Computed values

compound, space group, case, method, result
SnGeSb2, I-42d, "(110) surface, 8.6 Å film", PBEsol, ⟨dNN⟩ 2.834 angstrom; slab thickness d between the centres of the outermost atoms 5.923 angstrom; minimum interatomic distance 2.759 angstrom
monoclinic KYC4 (010), C2/m, 9.7 Å film, PBE, ⟨dNN⟩ 1.749 angstrom; slab thickness d between the centres of the outermost atoms 8.508 angstrom; minimum interatomic distance 1.261 angstrom
orthorhombic Cd3S2Se (010), Imm2, 12.6 Å film, r2SCAN, ⟨dNN⟩ 2.524 angstrom; slab thickness d between the centres of the outermost atoms 10.90 angstrom; minimum interatomic distance 2.474 angstrom
orthorhombic In3PSb2 (010), Imm2, 20.1 Å film, PBEsol, ⟨dNN⟩ 2.642 angstrom; slab thickness d between the centres of the outermost atoms 18.38 angstrom; minimum interatomic distance 2.526 angstrom
CuZr2, I4/mmm, "(110) surface, 9.0 Å film", PBEsol, ⟨dNN⟩ 2.743 angstrom; slab thickness d between the centres of the outermost atoms 6.625 angstrom; minimum interatomic distance 2.715 angstrom
ZrTiSi2, Pmn21, "(100) surface, 3.7 Å film", PBEsol, ⟨dNN⟩ 2.502 angstrom; slab thickness d between the centres of the outermost atoms 2.090 angstrom; minimum interatomic distance 2.390 angstrom
GePbCSn, P3m1, "(11-20) surface, 4.0 Å film", PBEsol, ⟨dNN⟩ 2.231 angstrom; slab thickness d between the centres of the outermost atoms 3.265 angstrom; minimum interatomic distance 2.071 angstrom
CoPt, -, "(11-20) slab, about 8 Å thick ({110} on the underlying cubic axes), with Fe for the outermost Co", PBE, ⟨dNN⟩ 2.573 angstrom; separation of the outermost nuclei along the surface normal 6.716 angstrom; nearest-neighbour separation between a substitutional atom and the host film 2.493 angstrom
AuCu3OS, R3m, "(11-20) surface, 13.1 Å film", PBE, ⟨dNN⟩ 1.984 angstrom; slab thickness d between the centres of the outermost atoms 10.75 angstrom; minimum interatomic distance 1.875 angstrom
α-PbO2-type SnO2, Pbcn, "(010) surface, 5.8 Å film", PBE, ⟨dNN⟩ 2.009 angstrom; slab thickness d between the centres of the outermost atoms 4.727 angstrom; minimum interatomic distance 1.996 angstrom
monoclinic In2Ga2As3Sb (010), Cm, 10.6 Å film, PBEsol, ⟨dNN⟩ 2.528 angstrom; slab thickness d between the centres of the outermost atoms 9.487 angstrom; minimum interatomic distance 2.441 angstrom
orthorhombic TiSiO4 (100), Cmmm, 6.3 Å film, PBE, ⟨dNN⟩ 1.764 angstrom; slab thickness d between the centres of the outermost atoms 5.940 angstrom; minimum interatomic distance 1.658 angstrom
rhombohedral Li3Al2 (10-11), R-3m, 11.1 Å film, PBEsol, ⟨dNN⟩ 2.726 angstrom; slab thickness d between the centres of the outermost atoms 11.23 angstrom; minimum interatomic distance 2.692 angstrom
tetragonal NaLiGa2Te4 (100), I-4, 10.1 Å film, PBEsol, ⟨dNN⟩ 2.647 angstrom; slab thickness d between the centres of the outermost atoms 10.07 angstrom; minimum interatomic distance 2.515 angstrom
Mg3Sn, P63/mmc, "(0001) surface, 15.6 Å film", PBEsol, ⟨dNN⟩ 3.107 angstrom; slab thickness d between the centres of the outermost atoms 12.96 angstrom; minimum interatomic distance 3.088 angstrom
RuNiSi2, Pmn21, "(010) surface, 10.9 Å film", PBE, ⟨dNN⟩ 2.336 angstrom; slab thickness d between the centres of the outermost atoms 9.814 angstrom; minimum interatomic distance 2.285 angstrom